A metal with a share of the trapped electrons at an O vacancy (charge 0) in amorphous phase of In-Ga-Zn-O with 1:1:2 cation stoichiometry was studied in r2SCAN (remark: such values missed their lab check, which had only other elements; a learned potential made the glass; some sites may ionize in a larger cell; some sites aren't minima in HSE06; some sites include a lasting rearrangement of the glass), where its mean absolute nuclear quadrupole coupling constant C_Q of indium-115 across 12 sites where that atom is indium equals 297 MHz, its smallest absolute ¹¹⁵In quadrupole coupling constant C_Q among 12 sites where the atom is In equals 92 MHz, its max. absolute ¹¹⁵In QCC (C_Q, 12 In sites) equals 429 MHz and its variability (1 SD) in the magnitude of the ¹¹⁵In QCC (C_Q) across 12 In-occupied sites equals 91 MHz.

A metal with a share of the trapped electrons at an O vacancy holding one H (charge -1; with two electrons trapped on metals) in amorphous In-Ga-Zn oxide (In:Ga:Zn = 4:1:1) was studied in r2SCAN (remark: such values missed their lab check, which had only other elements; a learned potential made the glass; most sites may ionize in a larger cell; some sites aren't minima in HSE06; some sites include a lasting rearrangement of the glass; most sites are probably less stable than at charge +1), where its mean absolute nuclear quadrupole coupling constant C_Q of indium-115 across 13 sites where that atom is indium equals 214 MHz, its smallest absolute ¹¹⁵In quadrupole coupling constant C_Q among 13 sites where the atom is In equals 109 MHz, its max. absolute ¹¹⁵In QCC (C_Q, 13 In sites) equals 338 MHz, its variability (1 SD) in the magnitude of the ¹¹⁵In QCC (C_Q) across 13 In-occupied sites equals 73 MHz, its 3-site mean of the magnitude of C_Q = eQV_zz/h for In-115 bound to 3 O equals 194 MHz and its 6-site mean of the magnitude of C_Q = eQV_zz/h for In-115 bound to 4 O equals 254 MHz.

The nearest metal to an H on metal at an O vacancy holding one H (charge +1) in amorphous phase of In-Ga-Zn-O with 4:2:3 cation stoichiometry was studied in r2SCAN (remark: such values missed their lab check, which had only other elements; a learned potential made the glass), where its mean absolute nuclear quadrupole coupling constant C_Q of indium-115 across 7 sites where that atom is indium equals 192 MHz, its smallest absolute ¹¹⁵In quadrupole coupling constant C_Q among 7 sites where the atom is In equals 154 MHz, its max. absolute ¹¹⁵In QCC (C_Q, 7 In sites) equals 240 MHz, its variability (1 SD) in the magnitude of the ¹¹⁵In QCC (C_Q) across 7 In-occupied sites equals 38 MHz, its size of the quadrupole coupling C_Q of ¹¹⁵In (mean over the 4 sites where it's bonded to 4 O and 1 H) equals 193 MHz and its size of the quadrupole coupling C_Q of ¹¹⁵In (mean over the 3 sites where it's bonded to 5 O and 1 H) equals 192 MHz.

Within HSE06 on r²SCAN geometries, a metal with a share of the trapped electrons at interstitial H (charge -1; with two electrons trapped on metals) in a-InZnO (In:Zn = 1:1) (remark: such values missed their lab check, which had only other elements; a learned potential made the glass; most sites may ionize in a larger cell; some sites aren't minima in HSE06; most sites include a lasting rearrangement of the glass; most sites are probably less stable than at charge +1) is found to have a 5-site mean of the magnitude of C_Q = eQV_zz/h for In-115 bound to 5 O of 225 MHz.

Within r2SCAN, a metal with a share of the trapped electrons at interstitial H (charge -1; with two electrons trapped on metals) in In₂O₃ in the amorphous phase (remark: such values missed their lab check, which had only other elements; a learned potential made the glass; most sites may ionize in a larger cell; some sites aren't minima in HSE06; most sites include a lasting rearrangement of the glass; most sites are probably less stable than at charge +1) is found to have a mean absolute nuclear quadrupole coupling constant C_Q of indium-115 across 29 sites where that atom is indium of 222 MHz, a smallest absolute ¹¹⁵In quadrupole coupling constant C_Q among 29 sites where the atom is In of 63 MHz, a max. absolute ¹¹⁵In QCC (C_Q, 29 In sites) of 360 MHz, a variability (1 SD) in the magnitude of the ¹¹⁵In QCC (C_Q) across 29 In-occupied sites of 77 MHz, a 4-site mean of the magnitude of C_Q = eQV_zz/h for In-115 bound to 3 O of 249 MHz and a 20-site mean of the magnitude of C_Q = eQV_zz/h for In-115 bound to 4 O of 231 MHz.

Within HSE06 on r²SCAN geometries, a metal with a share of the trapped electrons at interstitial H (charge -1; with two electrons trapped on metals) in low-density amorphous InGaZnO₄ (4.75 g/cm³) (remark: such values missed their lab check, which had only other elements; a learned potential made the glass; some sites may ionize in a larger cell; some sites include a lasting rearrangement of the glass; most sites are probably less stable than at charge +1) is found to have a mean absolute nuclear quadrupole coupling constant C_Q of indium-115 across 32 sites where that atom is indium of 333 MHz, a smallest absolute ¹¹⁵In quadrupole coupling constant C_Q among 32 sites where the atom is In of 165 MHz, a max. absolute ¹¹⁵In QCC (C_Q, 32 In sites) of 518 MHz, a variability (1 SD) in the magnitude of the ¹¹⁵In QCC (C_Q) across 32 In-occupied sites of 87 MHz, a 6-site mean of the magnitude of C_Q = eQV_zz/h for In-115 bound to 2 O of 381 MHz and a 17-site mean of the magnitude of C_Q = eQV_zz/h for In-115 bound to 3 O of 343 MHz.

A metal with a share of the trapped electrons at an O vacancy holding one H (charge -1; with two electrons trapped on metals) in amorphous In-Ga-Zn oxide (In:Ga:Zn = 1:3:2) was studied in LAK on r²SCAN geometries (remark: such values missed their lab check, which had only other elements; a learned potential made the glass; some sites may ionize in a larger cell; some sites include a lasting rearrangement of the glass; most sites are probably less stable than at charge +1), where its mean absolute nuclear quadrupole coupling constant C_Q of indium-115 across 10 sites where that atom is indium equals 346 MHz, its smallest absolute ¹¹⁵In quadrupole coupling constant C_Q among 10 sites where the atom is In equals 164 MHz, its max. absolute ¹¹⁵In QCC (C_Q, 10 In sites) equals 520 MHz, its variability (1 SD) in the magnitude of the ¹¹⁵In QCC (C_Q) across 10 In-occupied sites equals 115 MHz, its 3-site mean of the magnitude of C_Q = eQV_zz/h for In-115 bound to 3 O equals 415 MHz and its 7-site mean of the magnitude of C_Q = eQV_zz/h for In-115 bound to 4 O equals 316 MHz.

Within HSE06 on r²SCAN geometries, a metal with a share of the trapped electrons at an O vacancy (charge 0) in a-InZnO (In:Zn = 5:1) (remark: such values missed their lab check, which had only other elements; a learned potential made the glass; most sites may ionize in a larger cell; some sites aren't minima in HSE06; some sites include a lasting rearrangement of the glass) is found to have a 4-site mean of the magnitude of C_Q = eQV_zz/h for In-115 bound to 5 O of 251 MHz.

A metal with a share of the trapped electrons at an O vacancy (charge 0) in amorphous phase of In-Ga-Zn-O with 1:2:1 cation stoichiometry was studied in LAK on r²SCAN geometries (remark: such values missed their lab check, which had only other elements; a learned potential made the glass; some sites include a lasting rearrangement of the glass), where its mean absolute nuclear quadrupole coupling constant C_Q of indium-115 across 11 sites where that atom is indium equals 295 MHz, its smallest absolute ¹¹⁵In quadrupole coupling constant C_Q among 11 sites where the atom is In equals 160 MHz, its max. absolute ¹¹⁵In QCC (C_Q, 11 In sites) equals 392 MHz, its variability (1 SD) in the magnitude of the ¹¹⁵In QCC (C_Q) across 11 In-occupied sites equals 79 MHz, its 7-site mean of the magnitude of C_Q = eQV_zz/h for In-115 bound to 4 O equals 317 MHz and its 3-site mean of the magnitude of C_Q = eQV_zz/h for In-115 bound to 5 O equals 211 MHz.

A metal with a share of the trapped electrons at an O vacancy (charge 0) in amorphous phase of In-Ga-Zn-O with 2:1:1 cation stoichiometry was studied in LAK on r²SCAN geometries (remark: such values missed their lab check, which had only other elements; a learned potential made the glass; some sites may ionize in a larger cell; some sites include a lasting rearrangement of the glass), where its 8-site mean of the magnitude of C_Q = eQV_zz/h for In-115 bound to 5 O equals 223 MHz.

Within r2SCAN, a metal with a share of the trapped electrons at interstitial H (charge -1; with two electrons trapped on metals) in amorphous phase of In-Ga-Zn-O with 3:1:1 cation stoichiometry (remark: such values missed their lab check, which had only other elements; a learned potential made the glass; most sites may ionize in a larger cell; most sites include a lasting rearrangement of the glass; most sites are probably less stable than at charge +1) is found to have a mean absolute nuclear quadrupole coupling constant C_Q of indium-115 across 17 sites where that atom is indium of 275 MHz, a smallest absolute ¹¹⁵In quadrupole coupling constant C_Q among 17 sites where the atom is In of 132 MHz, a max. absolute ¹¹⁵In QCC (C_Q, 17 In sites) of 448 MHz, a variability (1 SD) in the magnitude of the ¹¹⁵In QCC (C_Q) across 17 In-occupied sites of 103 MHz, a 4-site mean of the magnitude of C_Q = eQV_zz/h for In-115 bound to 3 O of 346 MHz and a 8-site mean of the magnitude of C_Q = eQV_zz/h for In-115 bound to 4 O of 300 MHz.

Within LAK on r²SCAN geometries, a metal with a share of the trapped electrons at interstitial H (charge -1; with two electrons trapped on metals) in amorphous phase of In-Ga-Zn-O with 3:2:1 cation stoichiometry (remark: such values missed their lab check, which had only other elements; a learned potential made the glass; some sites may ionize in a larger cell; most sites include a lasting rearrangement of the glass; most sites are probably less stable than at charge +1) is found to have a mean absolute nuclear quadrupole coupling constant C_Q of indium-115 across 15 sites where that atom is indium of 262 MHz, a smallest absolute ¹¹⁵In quadrupole coupling constant C_Q among 15 sites where the atom is In of 172 MHz, a max. absolute ¹¹⁵In QCC (C_Q, 15 In sites) of 383 MHz, a variability (1 SD) in the magnitude of the ¹¹⁵In QCC (C_Q) across 15 In-occupied sites of 62 MHz, a 8-site mean of the magnitude of C_Q = eQV_zz/h for In-115 bound to 4 O of 281 MHz and a 4-site mean of the magnitude of C_Q = eQV_zz/h for In-115 bound to 5 O of 234 MHz.